formula  space group  system  method  remark  isotropic part of the ¹¹⁵In hyperfine interaction [MHz]  ¹¹⁵In anisotropic HF coupling A_aniso (A∥ = A_iso + 2A_aniso) [MHz]
zinc-blende InP  F-43m  O on P's site next to interstitial H, charge +1, spin 1/2, about C3v symmetry, nucleus: In with 4 P at 2.55 to 2.56 Å, 6.19 Å from the atom with the most spin, mean of 3 alike  HSE  this charge is never the stable one; the isotropic part lacks core polarization  93.0  6.50
indium gallium zinc oxide (InGaZnO4)  P2/m, no. 10  complex of Mg on the Zn site and W on the In site, Ga and Zn ordered in rows, charge +2, spin 1/2, on the In site with 6 O at a mean 2.19 Å, about C1 symmetry, nucleus: In with 6 O at 2.13 to 2.29 Å, 3.35 Å from the atom with the most spin, mean of 2 alike  r²SCAN on HSE06 geometries  sensitive to the k-mesh; the isotropic part lacks core polarization  472  5.15
cubic In2O3  -  Br on the O site, charge +2, spin 1/2, about C1 symmetry, nucleus: In with 6 O at 2.08 to 2.30 Å, 2.3 Å from the atom with the most spin  r²SCAN on HSE06 geometries  the isotropic part lacks core polarization  -213  5.54